amorphous 5:1:3 indium-gallium-zinc oxide, O atom (neighbours In at 2.05 Å (which has 5 O), In at 2.10 Å (6 O), In at 2.12 Å (6 O)), quenched, defect-free, sample ID 3, 1 eV broadening applied, energy calibrant: measured ZnO peak | r²SCAN with a full core hole (remark: such values missed their lab check; a learned potential made the glass) | O K-edge onset energy (σ = 0.25 Mb) 531.29 eV | normalized first moment of the O K-edge XAS spectrum over 528–548 eV 538.35 eV | position of the 1st of 3 absorption peaks at the O K edge 533.2 eV | absorption peak position E$_{peak}$ at the O K edge (peak 2 of 3) 536.5 eV | oxygen K-edge NEXAFS peak position (3rd peak out of 3) 539.1 eV
amorphous SiO$_{2}$ with 4.1 OH/nm², reaction [CHO2]* + Ru(EtCp)2 → EtCp* + [CHO2]Ru(EtCp) (Ru(EtCp)2 = bis(ethylcyclopentadienyl)ruthenium) at a full inhibitor layer of HCOOH (bound by HCOOH + OH* → CHO2* + H2O; 4.1 per nm²), less one molecule per cell,, simulation cell cross-section 1.45 nm² | ωB97M-V//r²SCAN+rVV10 (remark: not checked against measurements; one patch of a glass that a learned potential made; the slab has a lower form) | E(adsorbed products) − E(separated reactants) 1.51 eV
InGaZnO$_{4}$ with an amorphous structure, O atom (bonded to 1 In and 3 Zn; 3.91 Å from the defect) at interstitial H (charge -1; as a hydroxyl; nearest metals Zn at 2.2 Å, Zn at 2.3 Å, Ga at 2.4 Å, In at 2.7 Å and In at 3.0 Å) | HSE06 on r²SCAN geometries (remark: such values missed their lab check; a learned potential made the glass; it may ionize in a larger cell; metals trap two of the electrons, and in HSE06 such forms are almost never as stable as charge +1; includes a lasting rearrangement of the glass) | ¹⁷O quadrupolar coupling constant C_Q -3.95 MHz
gallium(III) nitride (GaN), Ge incorporated on the N sublattice (GeN), charge +2, spin 3/2, about C3v symmetry, nucleus: N with 4 Ga at 1.90 to 1.97 Å, 3.2 Å from the atom with the most spin, mean of 3 alike | DFT-HSE06 | isotropic hyperfine parameter A$_{iso}$ of ¹⁴N 3.67 MHz | dipolar hyperfine coupling T of ¹⁴N (A∥ = A$_{iso}$ + 2T) 1.60 MHz | ¹⁴N quadrupole coupling constant e²qQ/h 0.56 MHz | asymmetry parameter η 0.54 | atomic spin population (Voronoi partitioning) 0.088 electrons | s-projected spin magnetization within the atom's PAW sphere 0.005 electrons
pristine Pt(111), reaction MoO2Cl2 → MoO2Cl* + Cl* at a full inhibitor layer of trimethoxy(propyl)silane (bound by Si(nPr)(OMe)3 → SiC6H15O3* + ½ H2; 1.8 per nm²), less one molecule per cell,, A = 1.67 nm², P = 10 Pa | transition-state theory on r²SCAN+rVV10 (remark: not checked against measurements; an unconfirmed saddle; the product can fall back, so it assumes a further step that takes 1 s; with estimated vibrations) | log10 of the site-normalised net rate (s⁻¹) at 250 °C, parallel reactions not considered 3.0 | log10 of the site-normalised net rate (s⁻¹) at 400 °C, parallel reactions not considered 2.4 | log10 of the site-normalised net rate (s⁻¹) at 550 °C, parallel reactions not considered 0.7
Li–Se pair (neutral atoms, isolated), energetically lowest electronic state obtained | scalar-relativistic r²SCAN | E$_{HOMO}$ at R = 0.35 Å -2.46 eV | E$_{HOMO}$ at R = 0.4 Å -2.60 eV | E$_{HOMO}$ at R = 0.45 Å -2.92 eV | E$_{HOMO}$ at R = 0.5 Å -3.39 eV | E$_{HOMO}$ at R = 0.6 Å -4.08 eV | E$_{HOMO}$ at R = 0.7 Å -4.25 eV
amorphous Ga-Zn oxide (Ga:Zn = 1:2), O atom (bonded to 1 Ga and 2 Zn; 1.58 Å from the defect) at interstitial H (charge -1; as a hydroxyl; nearest metals Zn at 2.4 Å, Ga at 2.4 Å, Zn at 2.4 Å, Zn at 2.7 Å and Zn at 2.7 Å) | LAK on r²SCAN geometries (remark: such values missed their lab check; a learned potential made the glass; metals trap two of the electrons, and in HSE06 such forms are almost never as stable as charge +1) | ¹⁷O quadrupolar coupling constant C_Q 3.31 MHz
bare RuAl(110), surface Ru atom (bonded to 6 Al and 4 Ru, and to C of the adsorbate; 0.1 Å above the adsorbate-free surface's top heavy atom; one of 2 alike) beside reacted Co(CO)3(NO) (split into C2CoNO3 (on Al and Ru) and CO (on Ru)), coverage 1.00 per nm² | PBEsol ΔSCF on r²SCAN+rVV10 geometries (remark: its lab check passed, but had no case like this; its calibration, in a metal, may not carry over; other products may be lower) | Ru 3d5/2 core-level binding energy (CLBE, Fermi-level reference, aligned to one measured peak) 279.04 eV
non-crystalline In-Zn oxide of metal composition In:Zn = 1:5, O atom (bonded to 1 In and 3 Zn; 3.64 Å from the defect) at an O vacancy (charge +2; the missing O was bonded to 4 Zn; nearest metals Zn at 2.0 Å, Zn at 2.4 Å, Zn at 2.4 Å, Zn at 2.5 Å and Zn at 3.2 Å) | DFT-r2SCAN (remark: such values missed their lab check; a learned potential made the glass; includes a lasting rearrangement of the glass) | ¹⁷O quadrupolar coupling constant C_Q -1.66 MHz | electric field gradient asymmetry parameter 0.81
oxygen interstitial (O_i) in a-In-Ga-Zn-O with In:Ga:Zn = 1:3:6, at a site where it rests at charge 0 as a peroxide ion, with O bonded to Zn at 2.04 Å, In at 2.27 Å, Zn at 2.34 Å, and O bonded to Zn at 1.99 Å, Zn at 2.12 Å | HSE06 (relaxed in HSE06) (remark: a learned potential made the glass; not checked against measurements, and a related check on crystals missed; one site in one model) | (0/-) defect level below the bottom of the conduction band 0.92 eV | (-/2-) defect level below the bottom of the conduction band 1.27 eV | (0/2-) defect level above the top of the valence band 1.49 eV | (0/-) defect level above the top of the valence band 1.66 eV | (-/2-) defect level above the top of the valence band 1.31 eV
germanium (Ge), Ni interstitial defect (Ni$_{i}$), charge state 0, 1×10²⁰ defects per cm³ | r²SCAN + T-matrix and Boltzmann transport (remark: this method missed its lab check; rough, as an atom is too loosely held to be harmonic) | mean phonon scattering rate at 0.5 THz due solely to defect-induced IFC changes 0.0069 ns⁻¹ | mean phonon scattering rate at 1 THz due solely to defect-induced IFC changes 0.13 ns⁻¹ | mean phonon scattering rate at 1.5 THz due solely to defect-induced IFC changes 1.5 ns⁻¹ | mean phonon scattering rate at 2 THz due solely to defect-induced IFC changes 31 ns⁻¹ | mean phonon scattering rate at 3 THz due solely to defect-induced IFC changes 49 ns⁻¹ | mean phonon scattering rate at 4 THz due solely to defect-induced IFC changes 12 ns⁻¹
bare Ru(0001) surface, C atom (in C14H17Ru; bonded to 3 H and C) of the adsorbed product of the step Ru(EtCp)2 → C14H17Ru* + H* (Ru(EtCp)2 dissociates at a C-H bond of an ethyl's CH3), areal coverage of 0.99 per square nanometer | r²SCAN ΔSCF on r²SCAN+rVV10 geometries (remark: its lab check passed, but had no case like this; the product may have lower forms; the hole is probably overscreened in this small cell; a charge-transfer final state, so the main line may lie higher) | C 1s core-level binding energy (CLBE, Fermi-level reference, aligned to one measured peak) 285.98 eV
diamond cubic Si (Fd-3m), C on Si's site next to interstitial N, in its lowest form at each charge | DD-r²SCAN | relaxation volume in charge state +1 with the Fermi level at the valence band maximum -18.2 Å^3 | relaxation volume (charge state +1, electron reservoir at the CBM) -20.9 Å^3 | biaxial strain coefficient of the defect formation energy ((001) plane, tensile positive), lowest value over all orientations, charge state +1, Fermi energy at the valence-band edge 48 meV/% | upper bound over defect orientations of the formation energy change per unit tensile biaxial strain in the (001) plane, charge +1, Fermi level at VBM 330 meV/% | rate of change of the formation energy with uniaxial-stress tensile strain along [110], q = +1, Fermi energy at the valence band edge, lowest value over orientations 10 meV/% | maximum strain derivative of the defect formation energy over orientations, uniaxial tension along [110], charge state +1, Fermi level at the VBM 223 meV/%
the aqueous cleavage of the Y-O bond of YF2(H2O)-OY(OH)2(H2O) (a cluster model of Y2O3) by F⁻, 3 further explicit waters, etchant at 1 mol/L, a path on which the metal first binds the new group | LC-ωPBE-D3(BJ)/SMD//B3LYP-D4 (remark: this method missed its lab check; the metal has fewer neighbors than in many solids, so may react far more easily than its film; the metal may hold too few waters; ωB97M-V's barriers on metals are below measured ones; forms with a further bridge, which can be much lower, were left out) | effective activation Gibbs energy at 25 °C (maximum rise above the lowest preceding minimum, reactants included) 43.5 kJ mol⁻¹ | log10 of the pseudo-first-order Eyring rate constant per bond in s⁻¹ at 25 °C and 1 mol/L etchant 5.2
amorphous 3:2:1 indium-gallium-zinc oxide, O atom (bonded to 2 In, 1 Ga and 1 Zn; 3.33 Å from the defect) at an O vacancy (charge +2; the missing O was bonded to 2 In and 1 Ga; nearest metals In at 2.2 Å, Ga at 2.3 Å, In at 2.6 Å, In at 3.0 Å and Ga at 3.4 Å) | DFT-r2SCAN (remark: such values missed their lab check; a learned potential made the glass) | ¹⁷O quadrupolar coupling constant C_Q 1.95 MHz | electric field gradient asymmetry parameter 0.64
W solute at the Σ5(210)[001] STGB in fcc Cu, lowest-energy site, one solute atom per 0.86 nm² | DFT-r2SCAN | nearest Cu neighbor distance of the W solute 2.62 Å | Bader charge of the W solute 0.62 e | Hirshfeld magnetic moment of the W solute 0.00 μ_B | V$_{Vor}$(W solute) 13.8 Å^3